HSE06 hybrid DFT predicts that silver copper titanium telluride (Ag2Cu2TiTe4) in I-42m has a formation energy per atom of -0.43 eV/atom.
PBEsol+D3(BJ) gives CsO2F2 in C2/m (remark: doubtful: it includes the strain energy of another functional's geometry) a formation energy per atom of -1.12 eV/atom.
rSCAN predicts that NaScSeTe in R3m (remark: doubtful: it includes the strain energy of another functional's geometry) has a formation energy per atom of -1.61 eV/atom.
HSE06 hybrid DFT predicts that Mg2Hg4Se5S in Cm has a formation energy per atom of -0.68 eV/atom.
mBEEF gives MgPt2Ni in Cmmm a formation energy per atom of -0.56 eV/atom.
DFT (PBEsol) predicts that AgTl2AlF6 in Fm-3m has a formation energy per atom of -2.33 eV/atom.
DFT (PBEsol) predicts that ScIrCoGa intermetallic in F-43m has a formation energy per atom of -0.63 eV/atom.
PET-OMAD-S (machine-learned potential) gives Rh3In in I4/mmm a formation energy per atom of -0.15 eV/atom.